| crystal | space group | theory | calculated band gap [eV] |
|---|---|---|---|
| TaVGe | P-62m | PBEsol+SOC | 0.00 |